First-principles data

## LiPt2 (Fd-3m, cubic), (111) face
DFT (r2SCAN) results
surface energy: 1.30 J/m2

## CdGaSbTe (I212121, orthorhombic)
r2SCAN+rVV10 results
bulk modulus: 47 GPa

## hafnium indium carbide MAX phase, (10-10) face
r2SCAN+rVV10 results
work function: 3.97 eV

## ThNb2O7 (Cmcm)
DFT (r2SCAN) results
energy of formation: -3.28 eV/atom

## BaNi4O8 (R-3m, rhombohedral)
r2SCAN+U+rVV10 results
largest atomic moment: 1.67 μB
magnetisation: 0.00 T
lead of parallel spins over the best other order: -2 meV per magnetic atom

## Ag16SSe31Si8Zn8 (P1, triclinic)
r2SCANh results
net moment: 0.00 μB/atom

## BrI3 (P-1, triclinic), (011) face
r2SCAN+rVV10 results
surface energy: 0.13 J/m2

## As3Mg2PSn2 (C2, monoclinic)
r2SCAN+rVV10 results
density: 4.21 g/cm³
energy above competing phases: 2 meV/atom
cohesive energy: 3.31 eV/atom